Computed values

Compound; Symmetry; experimental value; Theory; Result
triclinic Tl4Ta2S11; P-1; -; DFT (LDA); "cell length a 7.363 Å; b-axis length 8.634 Å; cell parameter along the c axis 13.063 Å; lattice angle α 73.86 °; angle between the a and c axes 88.52 °; interaxial angle gamma 86.67 °"
full-Heusler Co2VGa; -; a = 5.786 Å (298 K); DFT-r2SCAN; cell length a 5.716 Å